Q: What does ωB97M-V/SMD//B3LYP-D4 with no outer waters give for [ReO₃(H₂PO₄)(H₂O)₂] in aqueous solution (distorted octahedral, singlet, ligand bound by 1 phosphoryl O, protonated at phosphoryl O ×2; ligand, in any protonation state: phosphate)?
A: The Wiberg bond order from Re to the ligand's phosphoryl O is 0.41, the lowest Wiberg bond order from Re to oxo is 1.54, the highest Wiberg bond order from Re to oxo is 1.58, the lowest Wiberg bond order from Re to water is 0.22 and the highest Wiberg bond order from Re to water is 0.24.